DFT results

1. Cu₂SiS₂Se [Imm2], (010) facet, thickness t = 22.0 Å: GGA-PBEsol electron affinity χ 4.25 eV
2. NbPt2 [I4/mmm], (110) surface, 7.2 Å film: vdW-DF-cx electronic density of states near the Fermi level (within about 0.2 eV) 0.642 states/eV per atom